Computed values

MACE-MPA-0 (machine-learned potential) gives Co2PtCu4 (space group No. 160) ((0001) biaxial strain, ε = -3.6%) a volume per atom of 11.9 Å³ per atom.
DFT (PBE) gives Zr3TaAl2C2 (space group P3m1) (+1.5% uniaxial strain along [0001]) a volume per atom of 16.7 Å³ per atom.